DFT results

## HfNbS4, sheet
WC results
density of states within about 0.2 eV of the Fermi energy: 0.402 states/eV per atom

## NiCo<sub>2</sub>Si<sub>6</sub> (No. 139), uniaxial strain ε = -2% along [110]
r²SCAN results
density of states within about 0.2 eV of the Fermi energy: 0.238 states/eV per atom